[r²SCAN] BaAlSnH (P3m1), (11-20) surface, 6.9 Å film: VBM depth below vacuum = 3.87 eV
[r2SCAN+D3(BJ)] ScInS3 (Cmc2_1), isolated sheet, thickness 1 layer: VBM depth below vacuum = 6.87 eV
[r²SCAN] 2H-YCuO2 (P63/mmc), (11-20) surface, 3.5 Å film: VBM depth below vacuum = 4.83 eV
[GGA-PBEsol] Zr6PS9Te2, isolated sheet, two widely spaced dopants (remark: doubtful): VBM depth below vacuum = 5.65 eV
[GGA-PBEsol] Cs2SnHg2Te4 (C2/m), (010) surface, 9.4 Å film: VBM depth below vacuum = 3.98 eV
[GGA-PBEsol] NaCuBrI(11-20) (P3m1), thickness t = 10.8 Å: VBM depth below vacuum = 4.46 eV
[MVS] Cs2AuCdO (P21/m), (010) surface, 9.7 Å film: VBM depth below vacuum = 2.36 eV
[HSE] strontium tellurate (SrTeO4) (P2/c), (010) slab, thickness t = 6.0 Å: VBM depth below vacuum = 6.56 eV